When CoAg2Al2 (space group R3m, #160) is calculated with PBEsol+DMFT, the largest lasting moment of a d shell in the paramagnet is 0.625 μB and the largest instantaneous moment of a d shell is 1.531 μB.
When ZrTaSnSe6 (space group Cm, #8) is calculated with TM, the density of states within about 0.2 eV of the Fermi level is 0.250 states/eV per atom.
We ran DD-RSH-CAM on N substituting for O (next to 1 Cd and 3 Zn) in CdZn5O6 (space group C222) (1 in 12) and found that its calculated widest gap near the Fermi level is 2.515 eV, its calculated gap between filled and empty levels is 2.515 eV, its net spin moment of the cell is 1 μB and its largest spin moment on one atom is 0.655 μB.
When the Cu8Ge(100) surface (space group I4/mmm, #139) (t_film = 15.3 Å) is calculated with GGA-PBEsol, the density of states within about 0.2 eV of the Fermi level is 0.288 states/eV per atom.
When ScInS3 (space group Cmc2_1, #36) is calculated with r²SCAN+D3(BJ), the volume is 23.2 Å³/atom.
When a tin dopant on an indium site (SnIn) (site 1 of 7) in Ti5In11 (space group P4mm, #99) (1/22 substitution) is calculated with r²SCAN+SOC, the density of states within about 0.4 eV of the Fermi level is 0.510 states/eV per atom.
When Ca2Zn7Cu5Ge4 (space group Fmm2, #42) is calculated with N12, the density of states within about 0.4 eV of the Fermi level is 0.286 states/eV per atom.
We ran r²SCAN+SOC on the RhPd5(110) surface (space group P4/mmm, #123) (t_film = 7.7 Å) and found that its work function is 5.09 eV.
We ran rVV10 on a freestanding sheet of CoAsO4 (space group C2/m, #12) (1 layer thick) and found that its formation energy is -1.13 eV/atom.
When a neutral Sb-on-Ti antisite in TiV5Sb2 (space group P-4m2) (32-atom cell) is calculated with HSE, the density of states within about 0.4 eV of the Fermi level is 0.510 states/eV per atom.
We ran r²SCAN on a neutral tellurium-on-cadmium antisite (TeCd) (site 3 of 7) in Cd7ZnSeTe7 (space group R3m, #160) (48-atom cell, μi = μi(pure element)) and found that its formation energy is 2.55 eV.
When CsPo (space group P6_3/mmc, #194) is calculated with r²SCAN, the formation energy is -0.93 eV/atom.
We ran HSE on a gallium dopant on a silicon site (GaSi) (next to 6 Ti) in WTi5C4Si2 (space group P3m1, #156) (1/8 substitution) and found that its substitution energy is 0.04 eV.
We ran r²SCAN-L on a neutral strontium monovacancy (VSr) (site 2 of 2) in Sr3Al2SnO9 (space group P-3m1, #164) (45-atom cell, μi = μi(pure element)) (remark: doubtful: it includes the strain energy of another functional's geometry) and found that its formation energy is 9.16 eV.
We ran PET-OMat-S (machine-learned potential) on CaTi2In3Ga (space group Fmm2, #42) and found that its transverse speed of sound in a polycrystal is 2.387 km/s and its elastic Debye temperature is 284.9 K.
We ran SevenNet-0 (machine-learned potential) on MgBeSnPbP4 (space group I-4) and found that its elastic Debye temperature is 215.5 K.